Compound, Symmetry, System, observed, Theory, Result
orthorhombic TbMnGe2, No. 71, -, -, DFT (PBE), lattice parameter along the a axis 4.379 angstrom; lattice parameter b 8.862 angstrom; lattice parameter c 15.69 angstrom
PtCuAl3, P3m1, -1% biaxial strain in the (0001) plane, -, DFT (PBE), lattice parameter along the a axis 4.197 angstrom; lattice parameter c 5.098 angstrom; crystal density 7.249 g cm⁻³; nearest-neighbor distance averaged over all atoms 2.494 angstrom; minimum distance from Al to its nearest neighbors 2.460 angstrom; longest Al–X distance (X = first-shell neighbor) 3.060 angstrom
monoclinic Co2WMoO8, No. 12, -, -, PBE+U, lattice parameter along the a axis 10.30 angstrom; lattice parameter b 9.349 angstrom; lattice parameter c 7.249 angstrom; conventional-cell β 107.8 deg
orthorhombic CoNiGe2, No. 26, +0.75% biaxial strain parallel to (100), -, DFT (PBE), lattice parameter along the a axis 3.376 angstrom; lattice parameter b 5.994 angstrom; lattice parameter c 5.352 angstrom; crystal density 8.061 g cm⁻³; nearest-neighbor distance averaged over all atoms 2.347 angstrom; minimum distance from Co to its nearest neighbors 2.339 angstrom
orthorhombic HfReS2Te2, No. 44, -2% biaxial strain parallel to (001), -, DFT (PBE), lattice parameter along the a axis 6.755 angstrom; lattice parameter b 7.994 angstrom; lattice parameter c 10.91 angstrom; crystal density 7.711 g cm⁻³; nearest-neighbor distance averaged over all atoms 2.544 angstrom; minimum distance from Hf to its nearest neighbors 2.439 angstrom
orthorhombic ZrNbTi2Si4, No. 25, at 5 gigapascals, -, DFT (PBEsol), lattice parameter along the a axis 3.606 angstrom; lattice parameter b 7.558 angstrom; lattice parameter c 4.353 angstrom; crystal density 5.491 g cm⁻³; nearest-neighbor distance averaged over all atoms 2.596 angstrom; minimum distance from Nb to its nearest neighbors 2.580 angstrom
trigonal NaTi2O3, No. 164, uniaxial strain ∥ [11-20]: -2.4%, -, DFT (PBE), lattice parameter along the a axis 3.060 angstrom; lattice parameter c 7.845 angstrom; crystal density 4.427 g cm⁻³; nearest-neighbor distance averaged over all atoms 2.135 angstrom; minimum distance from Ti to its nearest neighbors 2.085 angstrom; longest Ti–X distance (X = first-shell neighbor) 2.112 angstrom
La2ZrTiO7, Cmc21, -2% uniaxial strain along [100], -, DFT (PBEsol), lattice parameter along the a axis 3.909 angstrom; lattice parameter b 26.68 angstrom; lattice parameter c 5.679 angstrom; crystal density 5.931 g cm⁻³; nearest-neighbor distance averaged over all atoms 2.022 angstrom; minimum distance from Ti to its nearest neighbors 1.748 angstrom
trigonal GdMn2Sb2, No. 164, at 6 gigapascals, -, DFT (PBE), lattice parameter along the a axis 4.186 angstrom; lattice parameter c 7.138 angstrom; crystal density 7.830 g cm⁻³; nearest-neighbor distance averaged over all atoms 2.658 angstrom; minimum distance from Mn to its nearest neighbors 2.566 angstrom; longest Mn–X distance (X = first-shell neighbor) 2.591 angstrom
trigonal InGaAlP3, No. 156, -3% biaxial strain parallel to (0001), -, DFT (PBE), lattice parameter along the a axis 3.878 angstrom; lattice parameter c 9.988 angstrom; crystal density 3.886 g cm⁻³; nearest-neighbor distance averaged over all atoms 2.391 angstrom; minimum distance from Al to its nearest neighbors 2.362 angstrom; longest Al–X distance (X = first-shell neighbor) 2.376 angstrom
RuAl2, I4/mmm, -1% biaxial strain in the (001) plane, unstrained RuAl2 (Fddd): density 6.206 g/cm³ (X-ray), DFT (PBEsol), lattice parameter along the a axis 3.096 angstrom; lattice parameter c 8.500 angstrom; crystal density 6.320 g cm⁻³; nearest-neighbor distance averaged over all atoms 2.571 angstrom; minimum distance from Ru to its nearest neighbors 2.571 angstrom; longest Ru–X distance (X = first-shell neighbor) 3.096 angstrom
monoclinic SbGaSe2Te, No. 6, uniaxial strain ∥ [100]: +4.5%, -, PBE+D3(BJ), lattice parameter along the a axis 7.220 angstrom; lattice parameter b 3.892 angstrom; lattice parameter c 9.527 angstrom; crystal density 6.123 g cm⁻³; nearest-neighbor distance averaged over all atoms 2.715 angstrom; minimum distance from Ga to its nearest neighbors 2.533 angstrom
rhombohedral Fe2O3, No. 167, -, "Fe2O3 (haematite, R-3c): density 5.3 g/cm³ (specific gravity)", DFT (PBEsol), lattice parameter along the a axis 4.712 angstrom; lattice parameter c 13.21 angstrom; crystal density 6.265 g cm⁻³; nearest-neighbor distance averaged over all atoms 1.871 angstrom; minimum distance from Fe to its nearest neighbors 1.871 angstrom; longest Fe–X distance (X = first-shell neighbor) 1.944 angstrom
wurtzite AlSb, P63mc, -, "AlSb (zincblende, F-43m): density 4.25 g/cm³", DFT (PBEsol), lattice parameter along the a axis 4.349 angstrom; lattice parameter c 7.159 angstrom; crystal density 4.212 g cm⁻³; nearest-neighbor distance averaged over all atoms 2.668 angstrom; minimum distance from Sb to its nearest neighbors 2.668 angstrom; longest Sb–X distance (X = first-shell neighbor) 2.678 angstrom
trigonal ordered GaTe0.125Se0.875, No. 156, -2.4% biaxial strain parallel to (0001), -, PBE+D3(BJ), lattice parameter along the a axis 3.728 angstrom; lattice parameter c 32.47 angstrom; crystal density 5.262 g cm⁻³; nearest-neighbor distance averaged over all atoms 2.466 angstrom; minimum distance from Te to its nearest neighbors 2.593 angstrom; longest Te–X distance (X = first-shell neighbor) 2.593 angstrom
monoclinic W4Hf3Si5, No. 8, -, -, DFT (PBE), lattice parameter along the a axis 10.63 angstrom; lattice parameter b 4.440 angstrom; lattice parameter c 8.532 angstrom; crystal density 11.63 g cm⁻³; nearest-neighbor distance averaged over all atoms 2.540 angstrom; conventional-cell β 90.93 deg